First-principles data

Task: estimate the DFT-HSE06 result for the (101) surface of CaV2Ga4 (I4/mmm) (4.0 Å film) (remark: doubtful: it includes the strain energy of another functional's geometry).
Answer: surface energy 1.4 J/m²

Q: What does GAM give for the (11-20) surface of TaMo2CN2 (P-6m2) (8.7 Å film) (remark: doubtful: it includes the strain energy of another functional's geometry)?
A: The surface energy is 2.5 J/m².

Q: What does DFT-HSE06 give for a Sc4ZrN5(010) slab (Immm) (8.9 Å thick film) (remark: doubtful: it includes the strain energy of another functional's geometry)?
A: The surface energy is 1.4 J/m².

Q: What does GAM give for a Hf3Si(111) slab (Pm-3m) (9.7 Å thick film) (remark: doubtful: it includes the strain energy of another functional's geometry)?
A: The surface energy is 2.0 J/m².

Q: What does DFT-PBEsol give for a Cu2GeTe3(010) slab (Imm2) (18.8 Å thick film)?
A: The surface energy is 0.4 J/m².

Q: What does PET-MAD-S 1.6 (machine-learned potential) give for a Rh3PtAl4(110) slab (P4/mmm) (8.3 Å thick film)?
A: The surface energy is 1.7 J/m².

Task: estimate the MACE-MPA-0 (machine-learned potential) result for a NiCu(100) slab (Pnma) (10.5 Å thick film).
Answer: surface energy 1.9 J/m²

Task: estimate the EAM (force field) result for an Ag6Cu(10-11) slab (R-3) (14.2 Å thick film).
Answer: surface energy 1.2 J/m²